Calculated properties

When tetragonal PdRhSr2N (P4/mmm) is calculated with r2SCAN meta-GGA, the plasma frequency ωp is 4.08 eV, the Fermi velocity vF (rms) is 6.16 ×10⁵ m/s, the electrical resistivity times electron MFP is 19.6 ×10⁻¹⁶ Ω m², the minimum plasma frequency is 1.45 eV, the ωp,max is 6.77 eV and the product of bulk resistivity and mean free path (ρ0λ) along the optimal axis is 7.48 ×10⁻¹⁶ Ω m².

We ran r2SCAN meta-GGA on orthorhombic SbP2O6 (Cmcm) and found that its Fermi-level density of states is 0.051 per eV per atom.